{"compound": "intermetallic Zr₄TiBi", "space_group": "C2/c", "method": "r2SCAN", "theoretical VBM–CBM gap [eV]": 0.00}
{"compound": "zinc cobalt oxide ZnCoO₃", "space_group": "P1̄", "method": "r²SCAN+U", "theoretical VBM–CBM gap [eV]": 1.23}
{"compound": "barium nickel platinum silicide Ba₂NiPt₆Si", "space_group": "R3̄m", "method": "HSE06", "theoretical VBM–CBM gap [eV]": 0.00}
{"compound": "KGaH4", "space_group": "Pnma", "method": "HSE06", "theoretical VBM–CBM gap [eV]": 6.24}
{"compound": "CsRbAu4P2", "space_group": "I-4m2", "method": "HSE06", "theoretical VBM–CBM gap [eV]": 1.44}
{"compound": "cesium sodium cerium selenide Cs₂Na₂CeSe₄", "space_group": "C2/m", "method": "HSE06", "theoretical VBM–CBM gap [eV]": 1.69}
{"compound": "NiV₃P₄O₁₆", "space_group": "Pm", "method": "HSE06", "theoretical VBM–CBM gap [eV]": 1.41}
{"compound": "CaSn(AsO4)2", "space_group": "C2/m", "method": "HSE06", "theoretical VBM–CBM gap [eV]": 4.31}
{"compound": "cesium potassium aluminum fluoride CsK₂AlF₆", "space_group": "P2₁/c", "method": "HSE06", "theoretical VBM–CBM gap [eV]": 8.34}
{"compound": "barium titanium oxide Ba₂Ti₂O₅", "space_group": "Imma", "method": "HSE06", "theoretical VBM–CBM gap [eV]": 0.00}
{"compound": "Ge₃AsP₂", "space_group": "C2/m", "method": "GW (G₀W₀@r²SCAN)", "theoretical VBM–CBM gap [eV]": 1.23}
{"compound": "CrAgGeSe₃", "space_group": "Cmcm", "method": "HSE06", "theoretical VBM–CBM gap [eV]": 1.32}
{"compound": "rubidium neodymium vanadium oxide Rb₃NdV₂O₈", "space_group": "P3̄m1", "method": "HSE06", "remark": "4f levels left out", "theoretical VBM–CBM gap [eV]": 4.97}
{"compound": "NiTiO3", "space_group": "P1", "method": "r²SCAN+U", "theoretical VBM–CBM gap [eV]": 2.67}
{"compound": "C14H16Ag2F6N6O8S2", "space_group": "C2/m", "method": "HSE06", "theoretical VBM–CBM gap [eV]": 2.88}
{"compound": "PdSn5As4", "space_group": "I4/mmm", "method": "HSE06", "theoretical VBM–CBM gap [eV]": 0.00}
{"compound": "intermetallic LaPtZn₃", "space_group": "Cmcm", "method": "r2SCAN", "theoretical VBM–CBM gap [eV]": 0.00}
{"compound": "La₂AsBr₂", "space_group": "P3̄m1", "method": "r²SCAN+rVV10", "theoretical VBM–CBM gap [eV]": 0.00}
{"compound": "lanthanum neptunium oxide La₂NpO₆", "space_group": "C2/m", "method": "HSE06", "theoretical VBM–CBM gap [eV]": 2.13}
{"compound": "Ni₆Ge₂B", "space_group": "P6̄2m", "method": "r2SCAN", "theoretical VBM–CBM gap [eV]": 0.00}
{"compound": "lead americium iodide PbAmI₄", "space_group": "C2/m", "method": "HSE06", "theoretical VBM–CBM gap [eV]": 1.83}
{"compound": "strontium phosphide SrP₄", "space_group": "P2₁/c", "method": "HSE06", "theoretical VBM–CBM gap [eV]": 0.85}
{"compound": "intermetallic Zr₁₃Fe₂", "space_group": "P1̄", "method": "r2SCAN", "theoretical VBM–CBM gap [eV]": 0.00}
{"compound": "barium rhodium niobium oxide Ba₂RhNbO₆", "space_group": "P6₃/mmc", "method": "HSE06", "theoretical VBM–CBM gap [eV]": 3.02}
{"compound": "In2P2S6", "space_group": "Pc", "method": "r²SCAN+rVV10", "theoretical VBM–CBM gap [eV]": 0.85}
{"compound": "strontium nickel zirconium sulfide Sr₂Ni₂ZrS₅", "space_group": "C2/m", "method": "HSE06", "theoretical VBM–CBM gap [eV]": 0.10}
{"compound": "Na2USnTe4", "space_group": "P2/m", "method": "HSE06", "theoretical VBM–CBM gap [eV]": 0.87}
{"compound": "NiInGaO4", "space_group": "Imma", "method": "HSE06", "theoretical VBM–CBM gap [eV]": 2.87}
{"compound": "HgAsP", "space_group": "C2", "method": "HSE06", "theoretical VBM–CBM gap [eV]": 0.00}
{"compound": "strontium mercury fluoride SrHg₄F₁₂", "space_group": "Im3̄", "method": "HSE06", "theoretical VBM–CBM gap [eV]": 0.00}
{"compound": "intermetallic Mg₁₀In₆Ga", "space_group": "P3̄1m", "method": "r2SCAN", "theoretical VBM–CBM gap [eV]": 0.00}
{"compound": "intermetallic Ir₂Zn", "space_group": "P3̄m1", "method": "r2SCAN", "theoretical VBM–CBM gap [eV]": 0.00}